amorphous InGaZnO4 (cooled at 3 K/ps), O atom (of a hydroxyl; neighbours In at 2.19 Å (which has 6 O), In at 2.21 Å (6 O), In at 2.26 Å (6 O); H at 1.021 Å; 1.02 Å from the defect) at interstitial H (charge +1; as a hydroxyl; nearest metals Ga at 2.5 Å, Ga at 2.6 Å, In at 2.6 Å, In at 2.7 Å and In at 2.7 Å)
functional: HSE06 ΔSCF on r²SCAN geometries
remark: a learned potential made the glass; without the cell's charged background, about 0.2 eV higher per unit of positive charge
core-level O 1s binding-energy shift (relative to its element's mean in the defect-free film): 0.75 eV